First-principles data

According to r²SCAN+rVV10, the band of the Hf-S stretch of SH bonded to Hf (mixed with the torsion of SH bonded to Hf; one mode per cell) at the reacting site after the step O-HfBr3* + H2S → O-HfBr2(SH)* + HBr (earlier: HfBr4 binds at O-H and loses Br as HBr) on hydroxylated α-cristobalite SiO2(101) (single silanols, 4.9 OH/nm²) (in-plane cell area of 1.6 nm²) (remark: not checked against measurements; the product may have lower forms; less sure, as it couples to atoms that were held) has an infrared intensity (per cell, field normal to the surface) of 0.1 km/mol.